CuPN2 (102) (I-42d) by r²SCAN+rVV10 (remark: a learned potential puts a cut that couldn't be used 0.13 J/m² lower) → CBM depth below vacuum (semi-local functional) 3.51 eV, ionization potential (semilocal DFT) 5.61 eV